DFT results

Crystal, System, Theory, E_vac − E_CBM [eV]
BiAsSeTe2, "two-dimensional (2D) nanosheet, using the BiSbSeTe2 cell parameters", HSE06, 4.75